Within HSE06, a Ta-on-Hf substitution next to interstitial N in m-HfO2 (charge -3, spin 1/2, about C1 symmetry, nucleus: Hf with 7 O at 2.06 to 2.20 Å, 3.38 Å from the atom with the most spin) (remark: hardly checked against measurements for such a metal; the isotropic part lacks core polarization) is found to have a ¹⁷⁷Hf principal hyperfine coupling constant (smallest in magnitude) of 8.81 MHz, a principal component of A(¹⁷⁷Hf) with the second-largest magnitude of 9.58 MHz and a principal component of A(¹⁷⁷Hf) with the largest absolute value of 10.5 MHz.
Within HISS, C substituting for Ga near the SiO2/GaN interfaces on both polar faces (3.7 Å from the SiO2/Ga-face GaN(0001) interface (interface 1), on the GaN side) (remark: one site in one model; shallow levels aren't counted) is found to have an equilibrium trap charge state with the Fermi level at E_v of GaN of 2 e and a stable charge q at the GaN conduction-band edge Fermi level position of -1 e.
A Ga atom (bonded to 4 O; 2.57 Å from the defect) at an O vacancy (charge +2; the missing O was bonded to 3 In and 1 Ga; nearest metals In at 2.4 Å, In at 2.5 Å, Ga at 2.6 Å, In at 2.8 Å and Zn at 3.4 Å) in amorphous In-Ga-Zn oxide (In:Ga:Zn = 5:1:6) was studied in r²SCAN (remark: such values missed their lab check; a learned potential made the glass; the sign means little, as η is near 1), where its ⁷¹Ga quadrupolar coupling constant C_Q equals -24.4 MHz and its asymmetry parameter η of the electric field gradient tensor equals 0.94.
Bi on Ni's site in amorphous Ni60Nb40 (mean over sites) was studied in PBEsol on r2SCAN geometries (remark: not checked against measurements; a learned potential made the glass; only 2 sites gave a value), where its substitution energy relative to bulk Bi and bulk Ni equals 1.95 eV.
A Ga atom (bonded to 4 O; 2.63 Å from the defect) at an O vacancy holding one H (charge +1; as H on metal; the missing O was bonded to 2 Ga and 1 Zn; nearest metals Ga at 2.1 Å, Zn at 2.4 Å, Ga at 2.5 Å, Ga at 2.6 Å and Zn at 3.2 Å) in amorphous Ga-Zn-O with Ga:Zn = 2:1 was studied in r²SCAN (remark: such values missed their lab check; a learned potential made the glass), where its ⁷¹Ga quadrupolar coupling constant C_Q equals 18.5 MHz and its asymmetry parameter η of the electric field gradient tensor equals 0.61.
Within harmonic transition-state theory on rev-vdW-DF2, the reaction IrO(CH2CHCH2)* → Ir(CH2CHCH2)* + O* on Ir(100) (remark: this method missed its lab check on barriers) is found to have a log10(k_f/s⁻¹) at 200 °C of 5.1, a log10(k_f/s⁻¹) at 300 °C of 6.5, a log10(k_f/s⁻¹) at 400 °C of 7.5 and a common logarithm of the rate constant of the back reaction in s⁻¹ per site, at 300 °C and unit coverages of 5.9.
An O atom (bonded to 2 Ga and 1 Zn at 1.84 to 2.04 Å) in amorphous In-Ga-Zn oxide (In:Ga:Zn = 1:3:6) (defect-free, quenched sample 6) was studied in r2SCAN with semicore states (remark: such values missed their lab check; a learned potential made the glass), where its ¹⁷O quadrupolar coupling constant C_Q equals 4.71 MHz.
Within r²SCAN, Co on Pt's site at the coherent twin boundary on (111) in Pt (Fm-3m) (remark: an electronic state is unsure) is found to have a m_Co at the fault-plane nearest site of 2.34 Bohr magnetons and a μ(Co) far from the fault of 2.30 Bohr magnetons.